Calculated properties

low-density amorphous structure of InGaZnO₄ at 5.53 grams per cubic centimetre, O atom (bonded to 2 In and 1 Ga at 1.86 to 2.13 Å), sample 2, generated by quenching, no defect introduced
functional: LAK on r2SCAN geometries
remark: such values missed their lab check; a learned potential made the glass
¹⁷O C_Q: 4.67 MHz